compound, system, method, remark, "core-level In 3d5/2 binding energy (from the vacuum level of the adsorbate-free surface, calibrated to one measured line) [eV]"
fluorinated wurtzite ZnO(10-10) (F coverage 11.9 nm⁻²), "In atom (in C2H6In; bonded to 2 C, and to O and F of the surface) of reacted InMe3 (split into C2H6In (on F and O) and CH3 (on Zn)), areal coverage of 0.75 per square nanometer", PBEsol ΔSCF on r2SCAN+rVV10 geometries, "its lab check passed, but had no case like this; the surface is metastable, as it has a lower form; its calibration, in a metal, may not carry over; other products may be lower", 451.12
"hydroxylated bixbyite In2O3(111), with 3.4 bridging OH per nm²", "surface In atom (bonded to 5 O, and to O of the adsorbate; 1.2 Å below the adsorbate-free surface's top heavy atom; In-O 2.09 to 2.48 Å, In-adsorbate O 2.12 Å) beside intact adsorbed HCOOH, coverage 0.56 per nm²", r2SCAN ΔSCF on r2SCAN+rVV10 geometries, "its calibration, in a metal, may not carry over; at best metastable, as a reacted form is lower", 448.77
(101) surface of α-cristobalite SiO2 with a single-silanol density of 4.9 nm⁻², "In atom (in CH2In; bonded to C, and to 2 O of the surface) of the adsorbed product of the step O-InMe2* → O-In(CH2)* + CH4 (earlier: InMe3 binds at O-H and loses Me as CH4), areal coverage of 0.61 per square nanometer", r2SCAN ΔSCF on r2SCAN+rVV10 geometries, "its lab check passed, but had no case like this; its calibration, in a metal, may not carry over; the product may have lower forms", 450.94
pristine InP(110), "surface In atom (bonded to 3 P, and to O of the adsorbate; 2.6 Å below the adsorbate-free surface's top heavy atom) beside reacted RuO4 (split into O3Ru (on In and P) and O (on In and P)), areal coverage of 0.68 per square nanometer", r2SCAN ΔSCF on r2SCAN+rVV10 geometries, "its lab check passed, but had no case like this; its calibration, in a metal, may not carry over; other products may be lower", 449.46